DFT results

- tantalum gold carbide (Ta2AuC) (No. 166): r2SCAN mean Bader basin volume (Ta) 12.9 Å³, mean Bader basin volume (Au) 22.1 Å³, mean Bader basin volume (C) 11.1 Å³
- BaGeS2 (No. 14): r2SCAN+rVV10 mean Bader basin volume (Ba) 26.5 Å³, mean Bader basin volume (Ge) 21.9 Å³, mean Bader basin volume (S) 29.4 Å³